Calculated properties

Compound  System  Method  Angle of the motion from the c axis (for the defect's Si) [degrees]
GaN  Ga-site Si neighboring Ga-site Mn, charge 0, Cs symmetry, local vibrational mode: the 8th highest of 8, in a phonon gap  DFT-r2SCAN  52